Computed values

With HSE06 ΔSCF on r2SCAN+rVV10 geometries, we obtain for a Br atom (bonded to Al of the surface; accepting an H bond from F) of reacted HBr (split into Br (on Al) and H (on F)) on AlN(0001) slab with three F adatoms per four first-layer Al atoms (adsorption density 1.00 nm⁻²) (remark: not checked against measurements; the slab has an unscreened polarization field; other products may be lower) a Br 3d5/2 binding energy minus that of Br bonded to H in gaseous HBr of -1.48 eV. With r2SCAN ΔSCF on r2SCAN+rVV10 geometries, we obtain for a Br atom (bonded to Si) of intact adsorbed SiBr4 on adsorbate-free Rh(111) (adsorption density 1.01 nm⁻²) (remark: not checked against measurements; at best metastable, as a reacted form is lower; a charge-transfer final state, so the main line may lie higher) a Br 3d5/2 BE shift (after adding the work function of the surface without adsorbates, reference: Br attached to Si in SiBr$_{4}$ vapor) of -1.11 eV and a Br 3d5/2 BE shift due to final-state effects, referenced to Br bound to Si in SiBr$_{4}$ vapor (WF of the adsorbate-free surface added to the BE) of -2.35 eV. Calculations on a Br atom (no bond to the surface; accepting 3 H bonds from N, accepting an H bond from O) of reacted HBr (split into Br (with no bond to the surface) and H (on N)) on a-Si$_{2}$N$_{2}$O terminated by NH$_{2}$ (1.7 nm⁻²), OH (3.4 nm⁻²) and NH (3.4 nm⁻²) (adsorption density 0.85 nm⁻²) with PBEsol ΔSCF on r2SCAN+rVV10 geometries (remark: not checked against measurements; one small patch, and a learned potential made the glass; the surface is metastable, as it has a lower form; other products may be lower) yield a Br 3d5/2 binding energy minus that of Br bonded to H in gaseous HBr of -4.87 eV. Calculations on a Br atom (no bond to the surface; accepting 5 H bonds from N) of reacted HBr (split into Br (with no bond to the surface) and H (on N)) on GaN(10$\bar{1}$0) fully covered with Ga-NH$_{2}$ and N-H groups (one NH$_{2}$ per top Ga, one H per top N) (adsorption density 1.01 nm⁻²) with PBEsol ΔSCF on r2SCAN+rVV10 geometries (remark: not checked against measurements; other products may be lower) yield a Br 3d5/2 binding energy minus that of Br bonded to H in gaseous HBr of -5.41 eV.